Simulation summary

Task: estimate the PET-OMAD-S (machine-learned potential) result for ordered Ga$_{2}$S$_{2}$Te$_{0.5}$Se$_{0.5}$ in Imm2.
Answer: incompressibility 27 GPa

Q: What does PET-MAD-S 1.6 (machine-learned potential) give for GaSbAs2 in R-3m?
A: The incompressibility is 68 GPa.

Q: What does PBEsol give for Rb2Li2ThO4 in C2/m?
A: The incompressibility is 53 GPa.

Q: What does PBEsol give for CdAg$_{2}$GeS$_{2}$Se$_{2}$ in C2?
A: The incompressibility is 58 GPa.

Task: estimate the PET-MAD-S 1.6+D3(BJ) (machine-learned potential) result for ordered Zn$_{0.5}$Cd$_{0.5}$SiAs$_{2}$ in I$\bar{4}$.
Answer: incompressibility 70 GPa

Q: What does PET-OMAD-S (machine-learned potential) give for InGa2Sb3 in C2/m?
A: The incompressibility is 43 GPa.

Q: What does rVV10 give for Pb4F4I3Br in I4mm?
A: The incompressibility is 28 GPa.

Q: What does HSE06 give for Nb2RuAl3 in R-3m?
A: The incompressibility is 182 GPa.

Task: estimate the PBEsol result for Rb$_{2}$CsP in Fm$\bar{3}$m.
Answer: incompressibility 16 GPa

Q: What does MACE-MPA-0 (machine-learned potential) give for CoFeB$_{2}$ in Imm2?
A: The incompressibility is 211 GPa.

Task: estimate the r²SCAN result for Hf8Fe3Ni in P422.
Answer: incompressibility 141 GPa

Q: What does PBEsol give for Zn$_{2}$Cd$_{4}$Se$_{3}$STe$_{2}$ in C2?
A: The incompressibility is 53 GPa.

Task: estimate the PBEsol result for Hf$_{4}$AsGaN$_{2}$ in P$\bar{6}$m2.
Answer: incompressibility 177 GPa

Task: estimate the r²SCAN result for Zn$_{4}$Pd$_{3}$Rh in P4/mmm.
Answer: incompressibility 171 GPa

Q: What does HSEsol give for ordered Hf$_{0.5}$Zr$_{0.5}$RuSb in P$\bar{4}$m2?
A: The incompressibility is 165 GPa.

Q: What does PBEsol give for LiTiB in Cmcm?
A: The incompressibility is 51 GPa.

Q: What does HISS+SOC give for SrLiP in P4/nmm?
A: The incompressibility is 49 GPa.

Q: What does HSE06 give for Al$_{2}$Cu$_{3}$Ag$_{2}$ in C2/m?
A: The incompressibility is 112 GPa.

Q: What does LDA give for B2 YMg in Pm$\bar{3}$m?
A: The incompressibility is 46 GPa.
As measured, it has a bulk modulus of 42 GPa (Voigt average from measured stiffnesses).

Task: estimate the PET-MAD-S 1.6 (machine-learned potential) result for VLiS$_{3}$ in Cm.
Answer: incompressibility 16 GPa

Q: What does SevenNet-l3i5 (machine-learned potential) give for In$_{5}$As$_{3}$O$_{3}$ in Pmm2?
A: The incompressibility is 34 GPa.

Task: estimate the PET-OMAD-S (machine-learned potential) result for AgTi$_{2}$ZrN in P4/mmm.
Answer: incompressibility 159 GPa

Q: What does HSE06 give for In$_{3}$MgBa$_{2}$ in Cm?
A: The incompressibility is 31 GPa.

Q: What does PBEsol give for VWIrAu in Pmmm?
A: The incompressibility is 286 GPa.

Q: What does HISS+SOC give for ordered Na$_{0.5}$Li$_{0.5}$SnF$_{3}$ in R3 (remark: doubtful)?
A: The incompressibility is 19 GPa.

Task: estimate the PBEsol result for AlGa$_{2}$BN$_{4}$ in P$\bar{4}$2m.
Answer: incompressibility 226 GPa

Q: What does PBEsol give for HfTi3C2 in Pm?
A: The incompressibility is 142 GPa.

Task: estimate the PET-OMat-S (machine-learned potential) result for GeSi$_{4}$C in Imm2.
Answer: incompressibility 101 GPa

Task: estimate the PET-MAD-S 1.6 (machine-learned potential) result for TaTi2Mo3 in P4/mmm.
Answer: incompressibility 164 GPa

Q: What does optPBE-vdW give for CdFrI$_{3}$ in Pm$\bar{3}$m?
A: The incompressibility is 20 GPa.

Task: estimate the PBEsol result for ordered Pb$_{2}$CdSe$_{1.5}$S$_{0.5}$Te in Cm.
Answer: incompressibility 56 GPa

Q: What does PET-MAD-S 1.6 (machine-learned potential) give for RaPdBr6 in R-3m?
A: The incompressibility is 20 GPa.